compound  case  method  remark  Al 2p3/2 binding energy shift relative to Al bonded to 2 C and Cl in gas-phase AlMe2Cl [eV]  initial-state part of the Al 2p3/2 shift (relative to Al bonded to 2 C and Cl in gaseous AlMe2Cl) [eV]  final-state (screening) part of the Al 2p3/2 shift (relative to Al bonded to 2 C and Cl in gaseous AlMe2Cl) [eV]
bare a-Al2O3  Al atom (bonded to 2 C and Cl, and to O of the surface) of intact adsorbed AlMe2Cl, coverage 0.90 per nm²  r²SCAN ΔSCF on r²SCAN+rVV10 geometries  not checked against measurements; one small patch, and a learned potential made the glass; at best metastable, as a reacted form is lower  -1.31  -0.46  -0.85